Simulation summary

Formula & Space group & System & Functional & Remark & Distance of the lithium atom from its nominal lattice position [Å] \\
\hline
diamond-cubic Ge & Fd-3m, no. 227 & Li(Ge), -3 charge state, Li relaxes to an interstitial-like position next to the vacated site & r2SCAN & rough, as its electronic state depends on the k-points & 4.53 \\
wurtzite ZnO & - & Li(Zn), charge state -1 & r2SCAN & - & 0.00 \\